Within HSE06 on r2SCAN geometries, an In atom (with a share of the trapped electrons; neighbours O at 2.10, 2.25, 2.26 and 2.30 Å; nearest metal In at 2.74 Å; 1.98 Å from the defect) at an O vacancy holding one H (charge -1; as H on metal; the missing O was bonded to 2 In and 1 Ga; nearest metals In at 1.6 Å, In at 2.0 Å, In at 2.9 Å, In at 3.5 Å and Ga at 3.5 Å) in low-density a-InGaZnO₄ (ρ = 5.24 g/cm³) (remark: such values missed their lab check, which had only other elements; a learned potential made the glass; metals trap two of the electrons, and in HSE06 such forms are almost never as stable as charge +1) is found to have a ¹¹⁵In quadrupolar coupling constant C_Q of -401 MHz and a quadrupolar asymmetry parameter η_Q of 0.33.
The reaction O-Hf(MeCp)2(OMe)* → O-HfH(MeCp)2* + H2C=O (β-hydride elimination; following O-H* + Hf(MeCp)2Me(OMe) → O-Hf(MeCp)2(OMe)* + CH4; the grafted Hf is bonded to one O of the surface) on OH-terminated α-cristobalite SiO₂(101), 4.9 single SiOH/nm² (1.63 nm² cell) was studied in RPBE//r2SCAN+rVV10 (remark: not checked against measurements), where its overall reaction energy, products separated equals 1.67 eV, its E_rxn, adsorbed final state, no desorption equals 1.75 eV and its desorption energy of the volatile product equals -0.08 eV.
the reaction Rh(CH3CH(CH2)CH3)F3* → Rh(CH3CH(CH2)CH3)F2* + F* on Al/Rh-terminated RhAl(110) was studied in RPBE//rev-vdW-DF2, where its energy barrier for the surface reaction from the adsorbed initial state equals 0.27 eV.
Mo(CO)6 adsorbed on a full inhibitor layer of butyl(dimethylamino)dimethylsilane (bound by SiMe2(nBu)(NMe2) → SiC8H20N* + ½ H2; 2.0 per nm²) on bare (110) face of molybdenum (1.54 nm² cell, gas at 10 Pa) was studied in transition-state theory on rev-vdW-DF2//r2SCAN+rVV10 (remark: not checked against measurements; with estimated vibrations), where its log10(θ) at adsorption-desorption equilibrium for the intact molecule, 250 °C, reactions ignored equals -9.4.
The reaction AsH3(g) → AsH2* + H* (dissociative adsorption) at two neighbouring rebonded atoms at a step's foot (bare Si and bare Si) on otherwise H-covered Si(001)-2×1 with rebonded SB steps (4.73 nm² cell) was studied in rev-vdW-DF2//r2SCAN+rVV10 (remark: not checked against measurements), where its ΔE_ads before reaction (negative if bound) equals -0.77 eV and its E_rxn (product vs. separated reactants) equals -2.69 eV.
the gas-phase dissociative ionization e⁻ + CrO2H2 → Cr(O)H2⁺ (rearranged) + O + 2 e⁻ was studied in r2SCAN-D4//ωB97X-D3(BJ) (remark: not checked against measurements; the double hybrid and the other functionals disagree), where its thermochemical reaction threshold ΔE(0 K) equals 13.79 eV.
a free-standing (011) film of 8 cation layers cut from polar orthorhombic (Pca21) ZrO2 (polar axis c, at +3% biaxial strain, with 1 × (OH⁻ added on the positive face and H⁺ added on the negative face) per 40 Å² cell) was studied in one-shot HSE06 on r2SCAN+rVV10 orbitals and geometries (remark: not checked against measurements; sensitive to the arrangement of H; the k-mesh can miss a band edge), where its ionization energy I at the face with positive polarization charge equals 7.75 eV, its VBM depth below the vacuum level of the negative polar face equals 6.06 eV, its χ (P⁺ surface) equals 3.08 eV, its electron affinity (negative polarization face) equals 1.40 eV and its computed E_g (counting any surface states) equals 4.66 eV.
Cu/W(110) (single adatom) was studied in r2SCAN+rVV10 (remark: this method missed its lab check on barriers), where its lowest hopping diffusion barrier equals 0.324 eV.